Calculations on Sr2Na2NiO2Se2 [I4/mmm] with PBEsol+DMFT yield a largest long-lived d-shell local moment in the paramagnetic state of 1.842 Bohr magnetons and a maximum short-time (τ = 0) d-shell moment of 1.886 Bohr magnetons.
Calculations on CoCN2 [P63/mmc] (-1% (0001) biaxial strain) with PBEsol+DMFT yield a largest long-lived d-shell local moment in the paramagnetic state of 0.360 Bohr magnetons, a maximum short-time (τ = 0) d-shell moment of 1.355 Bohr magnetons and a quasiparticle mass renormalization of 1.732.
Calculations on NbHfSi2C4 [P3m1] with PBEsol+DMFT yield a largest long-lived d-shell local moment in the paramagnetic state of 0.087 Bohr magnetons, a maximum short-time (τ = 0) d-shell moment of 1.612 Bohr magnetons and a quasiparticle mass renormalization of 1.034.
With PBEsol+DMFT, we obtain for AlV [Cm] a largest long-lived d-shell local moment in the paramagnetic state of 0.370 Bohr magnetons, a maximum short-time (τ = 0) d-shell moment of 1.963 Bohr magnetons and a quasiparticle mass renormalization of 1.345.
Calculations on Heusler MnNi2Sb [Fm-3m] with PBEsol+DMFT yield a largest long-lived d-shell local moment in the paramagnetic state of 3.609 Bohr magnetons and a maximum short-time (τ = 0) d-shell moment of 3.735 Bohr magnetons.
Calculations on PtRh2LuB [P4/mmm] with PBEsol+DMFT yield a largest long-lived d-shell local moment in the paramagnetic state of 0.044 Bohr magnetons and a maximum short-time (τ = 0) d-shell moment of 1.192 Bohr magnetons.
Calculations on Cu3Ti2Ca [P4/mmm] with PBEsol+DMFT yield a largest long-lived d-shell local moment in the paramagnetic state of 0.489 Bohr magnetons, a maximum short-time (τ = 0) d-shell moment of 1.734 Bohr magnetons and a quasiparticle mass renormalization of 1.366.
Calculations on Mo2C [Pnnm] (using the Nb2C cell parameters) with PBEsol+DMFT yield a largest long-lived d-shell local moment in the paramagnetic state of 0.112 Bohr magnetons, a maximum short-time (τ = 0) d-shell moment of 1.776 Bohr magnetons and a quasiparticle mass renormalization of 1.136.
With PBEsol+DMFT, we obtain for Zn2Rh4HfSi [P4/mmm] a largest long-lived d-shell local moment in the paramagnetic state of 0.027 Bohr magnetons, a maximum short-time (τ = 0) d-shell moment of 1.137 Bohr magnetons and a quasiparticle mass renormalization of 1.059.
With PBEsol+DMFT, we obtain for MnPbF6 [R-3] a largest long-lived d-shell local moment in the paramagnetic state of 2.969 Bohr magnetons and a maximum short-time (τ = 0) d-shell moment of 3.118 Bohr magnetons.
With PBEsol+DMFT, we obtain for NiPdO2 [R-3m] a largest long-lived d-shell local moment in the paramagnetic state of 1.051 Bohr magnetons, a maximum short-time (τ = 0) d-shell moment of 1.524 Bohr magnetons and a quasiparticle mass renormalization of 3.068.
Calculations on Mo2GeSi3 [P4/mmm] with PBEsol+DMFT yield a largest long-lived d-shell local moment in the paramagnetic state of 0.073 Bohr magnetons, a maximum short-time (τ = 0) d-shell moment of 1.682 Bohr magnetons and a quasiparticle mass renormalization of 1.059.
With PBEsol+DMFT, we obtain for CoPt2Al4 [R-3m] (+2.4% biaxial strain in the (0001) plane) a largest long-lived d-shell local moment in the paramagnetic state of 0.119 Bohr magnetons, a maximum short-time (τ = 0) d-shell moment of 1.371 Bohr magnetons and a quasiparticle mass renormalization of 1.159.
Calculations on C38-type AlMnGe (uniaxial [001] strain of -2%) with PBEsol+DMFT yield a largest long-lived d-shell local moment in the paramagnetic state of 2.011 Bohr magnetons and a maximum short-time (τ = 0) d-shell moment of 2.621 Bohr magnetons.
Calculations on In2AuTi [P4/mmm] (uniaxial [001] strain of -2.4%) with PBEsol+DMFT yield a largest long-lived d-shell local moment in the paramagnetic state of 0.253 Bohr magnetons, a maximum short-time (τ = 0) d-shell moment of 1.714 Bohr magnetons and a quasiparticle mass renormalization of 1.234.
With PBEsol+DMFT, we obtain for InTi3N [Cmmm] a largest long-lived d-shell local moment in the paramagnetic state of 0.187 Bohr magnetons, a maximum short-time (τ = 0) d-shell moment of 1.604 Bohr magnetons and a quasiparticle mass renormalization of 1.222.
Calculations on MoPt2-type Pt2V [Immm] (+2% (001) biaxial strain) with PBEsol+DMFT yield a largest long-lived d-shell local moment in the paramagnetic state of 0.368 Bohr magnetons, a maximum short-time (τ = 0) d-shell moment of 1.940 Bohr magnetons and a quasiparticle mass renormalization of 1.308.
Calculations on Al2Rh3Ba [P6/mmm] with PBEsol+DMFT yield a largest long-lived d-shell local moment in the paramagnetic state of 0.051 Bohr magnetons, a maximum short-time (τ = 0) d-shell moment of 1.073 Bohr magnetons and a quasiparticle mass renormalization of 1.085.
Calculations on CaRuO4 [I41/a] (-1% biaxial strain in the (001) plane) with PBEsol+DMFT yield a largest long-lived d-shell local moment in the paramagnetic state of 1.244 Bohr magnetons and a maximum short-time (τ = 0) d-shell moment of 1.934 Bohr magnetons.
Calculations on Co3N [P6322] (-2.25% biaxial strain in (11-20), no Poisson relaxation) with PBEsol+DMFT yield a largest long-lived d-shell local moment in the paramagnetic state of 0.440 Bohr magnetons, a maximum short-time (τ = 0) d-shell moment of 1.528 Bohr magnetons and a quasiparticle mass renormalization of 1.901.
Calculations on Ni3O4 [Cmmm] with PBEsol+DMFT (remark: not the ground state) yield a largest long-lived d-shell local moment in the paramagnetic state of 1.830 Bohr magnetons and a maximum short-time (τ = 0) d-shell moment of 1.881 Bohr magnetons.
With PBEsol+DMFT, we obtain for GaCo2LiS4 [I-42m] a largest long-lived d-shell local moment in the paramagnetic state of 2.820 Bohr magnetons and a maximum short-time (τ = 0) d-shell moment of 2.858 Bohr magnetons.
Calculations on NiGe3Se2Te2 [Cm] (using the SnGe3Se2Te2 cell parameters) with PBEsol+DMFT yield a largest long-lived d-shell local moment in the paramagnetic state of 0.432 Bohr magnetons, a maximum short-time (τ = 0) d-shell moment of 1.041 Bohr magnetons and a quasiparticle mass renormalization of 1.529.
With PBEsol+DMFT, we obtain for Sn2PtPd [Pmn21] a largest long-lived d-shell local moment in the paramagnetic state of 0.021 Bohr magnetons, a maximum short-time (τ = 0) d-shell moment of 0.702 Bohr magnetons and a quasiparticle mass renormalization of 1.006.